Calculated properties

| Formula | Space group | Case | Method | Remark | Result |
|---|---|---|---|---|---|
| KLaO2 | No. 160 | - | r²SCAN | - | ΔEf -2.88 eV atom⁻¹ |
| Li2CaMgBr4Cl2 | No. 1 | uniaxial [010] strain of +2%, laterally clamped | r²SCAN | without LO-TO splitting | maximum zone-center phonon frequency (no LO-TO splitting) 287 cm-1 |
| ordered Hg0.25Mg0.75S0.5Te0.5 | No. 160 | - | HSE06 | - | electron band mass 0.16 m_e |
| trigonal K2SiH6 | - | - | r2SCAN+D3(BJ) | - | hole effective mass (harmonic mean over directions) 0.942 m_e |
| Hf3Sn | No. 221 | lattice fixed to that of Ti3Sn | r2SCAN-L | - | D(E) averaged from about 0.2 eV below to about 0.2 eV above EF 0.880 states/eV per atom; mean Fermi speed 3.677 10⁵ m/s |
| ordered MgTe0.25Se0.75 | No. 186 | - | r²SCAN | - | average κL at room temperature 10.86 W/(m·K); κph(300 K) perpendicular to the c axis 10.13 W/(m·K); κL along the c axis at room temperature 12.30 W/(m·K); isotropic average of the lattice thermal conductivity tensor at room temperature in the absence of isotopic disorder 11.52 W/(m·K) |
| Ga2GeS | I-42d | at 4 GPa | PET-OMat-S (machine-learned potential) | - | lowest zone-centre optic mode frequency (negative when imaginary) 65.16 cm-1 |
| ordered MgS0.2Se0.8 | No. 160 | - | PBEsol | - | ΔEf -1.25 eV atom⁻¹ |
| ordered In2STe1.5Se0.5 | No. 1 | - | r²SCAN | - | average nearest-neighbor distance around Se (CN = 3) 2.665 Å |
| ordered Cd0.4Hg0.6Te | No. 160 | -2% (0001) biaxial strain | Stillinger-Weber (force field) | without LO-TO splitting | maximum zone-center phonon frequency (no LO-TO splitting) 201 cm-1 |
| ordered CuTa0.25Nb0.75O3 | No. 5 | - | HSE06 | - | ΔEf -2.10 eV atom⁻¹ |
| TiTaNbIr | F-43m | -1.5% biaxial strain in the (001) plane | r2SCAN+SOC | - | calculated band gap 0.00 eV |